Computed values

At the DFT-HSE06 level, a (100)-oriented ordered In$_{0.2}$Ga$_{0.8}$Sb surface (space group I-4) (19.6 Å slab) shows an average nearest-neighbor distance of 2.692 Å, a geometric slab thickness excluding atomic radii of 18.69 Å and a separation of the closest pair of atoms of 2.627 Å.

At the DFT-PBEsol level, a (100)-oriented CoSi surface (space group Pnma) (7.9 Å slab) shows a DOS near E$_F$ (about ±0.2 eV) of 0.805 states/eV per atom, a spin polarisation near the Fermi level of -16.52 % and a largest atomic spin magnetic moment of 0.663 μ_B.

At the DFT-PBEsol level, substitutional Y on the La site (YLa) in LaAg$_2$Al$_3$ (space group P6/mmm) (1 out of 9) shows a ΔE$_{sub}$ of 0.3 eV.

At the DFT-PBEsol level, Ni4ZnO5 (space group C2/m) (remark: not the ground state; doubtful: the cells may be in different spin or electronic states, so their differences needn't come from the stated change) shows a DOS near E$_F$ (about ±0.2 eV) of 0.552 states/eV per atom.

At the DFT-r2SCAN level, AgInSbS4 (space group Imma) shows a DOS near E$_F$ (about ±0.4 eV) of 0.311 states/eV per atom.

At the DFT (LDA) level, a two-dimensional (2D) nanosheet of HfSn$_2$Se$_6$ (space group R-3) (2 monolayers) shows an electron affinity (EA) of 6.0 eV.

At the rMS-RPBEl level, In$_2$SnBr$_2$I$_2$ (space group C2/m) (remark: doubtful) shows an orientationally averaged effective hole mass (harmonic average) of 0.662 m_e.

At the MACE-MPA-0 (machine-learned potential) level, a (100)-oriented LaZnSi surface (space group I-4m2) (8.5 Å slab) shows a γ$_{surf}$ of 1.1 J m⁻².

According to DFT-r2SCAN, the (100) surface of InAl2P2As (space group I-4m2) (6.0 Å film) has a γ$_{surf}$ of 0.9 J m⁻².

At the DFT-PBEsol level, the (001) surface of Ca4Ir (space group I41/amd) (8.1 Å film) shows a calculated E$_{gap}$ of 0.0 eV.

According to rMS-RPBEl, a neutral Ga-site vacancy (VGa) (site 4 of 7) in Ga$_7$N$_2$P$_2$As$_3$ (space group P1) (periodic cell with 28 atoms) has a calculated largest gap near E$_F$ of 0.242 eV and a calculated energy gap between occupied and unoccupied states of 0.000 eV.

At the PET-OMat-S (machine-learned potential) level, RhAg$_8$ (space group I4/mmm) shows an atomic volume of 17 Å³ per atom.

At the DFT-HSE06 level, the (10-10) surface of Ca3NiIn3Ge2 (space group P-62m) (18.9 Å film) shows a DOS near E$_F$ (about ±0.2 eV) of 0.359 states/eV per atom.

According to DFT-HSE06, a (11-20)-oriented delafossite ScCuO$_2$ surface (space group R-3m) (9.6 Å slab) has an average nearest-neighbor distance of 1.879 Å, a geometric slab thickness excluding atomic radii of 7.966 Å and a separation of the closest pair of atoms of 1.821 Å.

According to DFT-PBEsol, Sn substituting for In in Nb3In (space group P4/mmm) (1 in 8) has a DOS near E$_F$ (about ±0.4 eV) of 0.665 states/eV per atom.

At the DFT-r2SCAN level, AgAu3GeSb3 (space group Pm-3m) shows a DOS near E$_F$ (about ±0.4 eV) of 0.452 states/eV per atom.